Calculated properties

1. Hf2Zr2Se7Te (Cm, no. 8): rVV10 density of states within about 0.4 eV of the Fermi level 0.181 states/eV per atom
2. Sr4MgZn3Ge4 (C2/m, no. 12): DFT (PBEsol) density of states within about 0.4 eV of the Fermi level 0.240 states/eV per atom, shear modulus (Hill average) 35.54 GPa, Young's modulus (Hill average) 85.00 GPa, highest zone-centre vibration of the computed cell 312.9 cm⁻¹, energy relative to the Imm2 order -0.364 meV/atom, Poisson's ratio (Hill average) 0.196
3. TiVRh (P2/c, no. 13), under biaxial strain of -1.5% in the (001) plane: HSE06 hybrid DFT density of states within about 0.4 eV of the Fermi level 0.607 states/eV per atom, energy relative to the unstrained cell 6.087 meV/atom, mean in-plane stress, positive in tension -4.461 GPa
4. CeAs5 (P21/m, no. 11), at a pressure of 3 GPa: r2SCAN meta-GGA density of states within about 0.4 eV of the Fermi level 0.695 states/eV per atom, largest spin moment on one atom 0.711 μB